{"formula": "orthorhombic Cs3Cr3Hg4Sb5", "sg": "Amm2, No. 38", "xc": "r2SCAN meta-GGA", "magnetic moment [μB per atom]": 0.00}
{"formula": "monoclinic La2AgRuO6", "sg": "P2_1/c, No. 14", "xc": "r2SCAN meta-GGA", "magnetic moment [μB per atom]": 0.00}
{"formula": "tetragonal Rb2NaLuCl6", "sg": "I4/m, No. 87", "xc": "DFT (PBE)", "magnetic moment [μB per atom]": 0.00}
{"formula": "cubic MgCoRh2", "sg": "Fm-3m, No. 225", "xc": "DFT (PBE)", "magnetic moment [μB per atom]": 0.90}
{"formula": "BaGd2Se4", "sg": "Fd-3m", "xc": "r2SCAN meta-GGA", "magnetic moment [μB per atom]": 0.00}
{"formula": "RhSi3P3", "sg": "Cm", "xc": "r2SCAN meta-GGA", "magnetic moment [μB per atom]": 0.00}
{"formula": "NaFeCr2O8", "sg": "C2/m", "xc": "r2SCAN meta-GGA", "magnetic moment [μB per atom]": 0.00}
{"formula": "TiNi9Si2", "sg": "P4/mmm", "xc": "r2SCAN meta-GGA", "magnetic moment [μB per atom]": 0.00}
{"formula": "tetragonal CsRbCr2Br6", "sg": "P4/mmm, No. 123", "xc": "r²SCAN+rVV10", "magnetic moment [μB per atom]": 0.80}
{"formula": "trigonal NaAcF4", "sg": "P3, No. 143", "xc": "r²SCAN0", "magnetic moment [μB per atom]": 0.00}
{"formula": "rhombohedral Sb2S3", "sg": "R-3m, No. 166", "xc": "r²SCAN+rVV10", "magnetic moment [μB per atom]": 0.00}
{"formula": "CsAs4O6F", "sg": "C2/m", "xc": "r²SCAN+rVV10", "magnetic moment [μB per atom]": 0.00}
{"formula": "NaYF4", "sg": "P3", "xc": "DFT (PBE)", "magnetic moment [μB per atom]": 0.00}
{"formula": "monoclinic La2TiVO6", "sg": "C2/m, No. 12", "xc": "r²SCAN+U", "magnetic moment [μB per atom]": 0.00}
{"formula": "orthorhombic YbAu", "sg": "Cmcm, No. 63", "xc": "r2SCAN meta-GGA", "magnetic moment [μB per atom]": 0.00}
{"formula": "trigonal YC6Te", "sg": "P3m1, No. 156", "xc": "r²SCAN+rVV10", "magnetic moment [μB per atom]": 0.00}
{"formula": "tetragonal Mn2Rh4GaGe", "sg": "P4/nmm, No. 129", "xc": "r2SCAN meta-GGA", "magnetic moment [μB per atom]": 1.15}
{"formula": "orthorhombic Gd2PuO6", "sg": "Immm, No. 71", "xc": "r2SCAN meta-GGA", "magnetic moment [μB per atom]": 1.78}
{"formula": "monoclinic Lu2Ag2CdS5", "sg": "C2/m, No. 12", "xc": "r2SCAN meta-GGA", "magnetic moment [μB per atom]": 0.00}
{"formula": "orthorhombic LiOH·H2O", "sg": "Pmn2_1, No. 31", "xc": "optB86b-vdW", "magnetic moment [μB per atom]": 0.00}
{"formula": "tetragonal K3NbO4", "sg": "I-42m, No. 121", "xc": "r2SCAN meta-GGA", "magnetic moment [μB per atom]": 0.00}
{"formula": "YNiGe", "sg": "Pnma", "xc": "r2SCAN meta-GGA", "magnetic moment [μB per atom]": 0.00}
{"formula": "trigonal K2TcF6", "sg": "P-3m1, No. 164", "xc": "r²SCAN+rVV10", "magnetic moment [μB per atom]": 0.00}
{"formula": "KCuAsO4", "sg": "I-4", "xc": "HSE06 hybrid DFT", "magnetic moment [μB per atom]": 0.14}
{"formula": "Mo4Ni3Ga2", "sg": "I4/mmm", "xc": "DFT (PBE)", "magnetic moment [μB per atom]": 0.00}
{"formula": "orthorhombic CsRhSnO4", "sg": "Pmmn, No. 59", "xc": "r²SCAN+rVV10", "magnetic moment [μB per atom]": 0.00}
{"formula": "monoclinic KLi2AlF6", "sg": "C2/m, No. 12", "xc": "DFT (PBE)", "magnetic moment [μB per atom]": 0.00}
{"formula": "rhombohedral Li3In2", "sg": "R-3m, No. 166", "xc": "r2SCAN meta-GGA", "magnetic moment [μB per atom]": 0.00}
{"formula": "TlCdO2Cl", "sg": "Pmmn", "xc": "rev-vdW-DF2", "magnetic moment [μB per atom]": 0.00}
{"formula": "triclinic P2Br3Cl4", "sg": "P-1, No. 2", "xc": "r²SCAN+D4", "magnetic moment [μB per atom]": 0.00}
{"formula": "orthorhombic BaLuAuSe3", "sg": "Cmcm, No. 63", "xc": "r²SCAN+rVV10", "magnetic moment [μB per atom]": 0.00}
{"formula": "tetragonal Nb4NiP", "sg": "I422, No. 97", "xc": "r2SCAN meta-GGA", "magnetic moment [μB per atom]": 0.00}